## amorphous SiO2 bearing 4.1 OH groups per square nanometer, C atom (in C6H16NSi; bonded to H, N and 2 C; one of 2 alike) of reacted SiH3(NiPr2) (split into C6H16NSi (on O) and H (on Si)), coverage 0.69 × 10¹⁴ cm⁻²
r2SCAN ΔSCF on r2SCAN+rVV10 geometries results
remark: its lab check passed, but had no case like this; one small patch, and a learned potential made the glass; the surface is metastable, as it has a lower form; other products may be lower
BE(C 1s) relative to E_vac of the surface prior to adsorption (single-line experimental calibration): 291.54 eV